Task: estimate the r2SCAN with HSE06's shift result for amorphous Ti0.71La0.17Hf0.12Ox (remark: a learned potential made the glass).
Answer: calculated Tauc band gap 4.143 eV and n at 633 nm 2.303